A sheet of NbWTe3S was studied in DFT (LDA), where its mixing energy relative to isostructural NbWS₄ and NbWTe₄ sheets equals 16.31 meV atom⁻¹.